Crystal; Space group; System; Method; Result
CuTa12Mo11O48; C2; -; PBE0; formation energy per atom -2.39 eV atom⁻¹
Ba9Pd6O2; R3; (02-21) surface; r2SCAN meta-GGA; γ_surf 0.51 J/m²
Mo4CdSnB4; I-42m; -; r2SCAN meta-GGA; "density 8.35 g cm⁻³; E_compound − E_competing phases 65 meV/atom; cohesive energy 5.52 eV atom⁻¹; DOS at the Fermi level 0.35 per eV per atom"
LaSbTe; P4/nmm; -; DFT-LDA; "density 7.33 g cm⁻³; E_compound − E_competing phases -92 meV/atom; DOS at the Fermi level 0.21 per eV per atom"
FePd3; P-3m1; -; r2SCAN meta-GGA; mean atomic volume 14.4 Å³/atom
LuIr4B4; P2/c; -; r2SCAN meta-GGA; mean atomic volume 12.6 Å³/atom
Y2Bi12RuO21(TeO3); R3; -; HSE06 hybrid DFT; calculated bandgap energy 1.90 eV
MgZnBe2Te4; P2_1; -; HSE06 with spin-orbit coupling where it matters, averaged at 300 K, over all directions; average hole effective mass (HSE06) 0.54 m0
LaBiNiGeO6; R3; -; r2SCAN+U; mean atomic volume 11.8 Å³/atom
(11-20) phe-beryllium phosphorus nitride surface; -; -; r2SCAN+rVV10; VBM depth below vacuum 6.13 eV
TlO(OH); Pmn21; (010) surface; r2SCAN+rVV10; γ_surf 0.87 J/m²
Sc2AlSiSe4; P-3m1; -; HSE06 hybrid DFT; "calculated direct band gap 1.58 eV; calculated SOC-corrected band gap 0.95 eV; density 3.70 g cm⁻³; E_compound − E_competing phases 40 meV/atom"
Bi12SnO20; I23; -; G₀W₀@r2SCAN (with r2SCAN's spin-orbit coupling added); "calculated E_g^dir (G0W0+SOC) 3.77 eV; calculated difference between the direct and fundamental band gaps (G0W0+SOC) 0.33 eV"
Cs3K2Sr2Ta2O8F3; P21/c; -; PBE0; mean atomic volume 23.6 Å³/atom
Hf4Ge2N3; P63/mmc; -; r2SCAN meta-GGA; bulk modulus K 183 GPa
(001) BaPd2Si2 surface; I4/mmm; -; r2SCAN meta-GGA; vacuum work function 1.26 eV